ordered Ba0.5Sr0.5HfO3 (space group P4/mmm), at 5 GPa by DFT (PBEsol) → calculated smallest valence-to-conduction band gap at the same k-point 3.784 eV
BiSbS3, sheet by HSE06@PBE → calculated smallest valence-to-conduction band gap at the same k-point 1.741 eV
AgAlSSe (space group Cc) by revPBE → calculated smallest valence-to-conduction band gap at the same k-point 1.691 eV
AlO4Ta (space group C2/m), -2.25% uniaxial strain along [010] by HSE06@PBE → calculated smallest valence-to-conduction band gap at the same k-point 6.428 eV
Li2O3Ti (space group C2/c), -2.4% biaxial strain in the (001) plane by r2SCAN meta-GGA → calculated smallest valence-to-conduction band gap at the same k-point 3.009 eV
Cd4HgZnS6 (space group Cm), at 3 GPa by HSE06@PBE → calculated smallest valence-to-conduction band gap at the same k-point 1.794 eV
Sn3GeSe4 (space group Pm), -0.5% biaxial strain in the (001) plane by HSE06@PBE → calculated smallest valence-to-conduction band gap at the same k-point 1.374 eV
gamma-Ge3N4 (space group Fd-3m), -1.5% biaxial strain in the (001) plane by r2SCAN0 → calculated smallest valence-to-conduction band gap at the same k-point 4.375 eV
HfO7Sr3Ti (space group I4mm) by HSE06 hybrid DFT → calculated smallest valence-to-conduction band gap at the same k-point 3.668 eV
O3PbZr (space group Amm2), +3% biaxial strain in the (001) plane, other dimensions held by DFT-LDA → calculated smallest valence-to-conduction band gap at the same k-point 2.802 eV
Ge5Si11 (space group Pm), -1% biaxial strain in the (010) plane by r2SCAN0 → calculated smallest valence-to-conduction band gap at the same k-point 1.499 eV
Ga2N3Y (space group P3m1) by DFT (PBE) → calculated smallest valence-to-conduction band gap at the same k-point 1.444 eV
ordered CdSe0.5Te0.5 (space group R3m) by SCAN → calculated smallest valence-to-conduction band gap at the same k-point 0.479 eV
CdF3Rb (space group Pm-3m), -0.75% biaxial strain in the (110) plane by HSE06@PBE → calculated smallest valence-to-conduction band gap at the same k-point 6.633 eV
monoclinic NiP2, -1.6% biaxial strain in the (100) plane by HSEsol → calculated smallest valence-to-conduction band gap at the same k-point 1.394 eV; vs experiment: unstrained NiP2 (C2/c): optical gap 0.73 eV (298 K)
rhombohedral BaTiO3 (space group R3m) by r2SCAN meta-GGA (remark: doubtful) → calculated smallest valence-to-conduction band gap at the same k-point 3.072 eV; vs experiment: BaTiO3 (tetragonal, P4mm): smallest direct gap 3.05 eV (single crystal, 298 K, from k^2 extrapolation, optical absorption edge)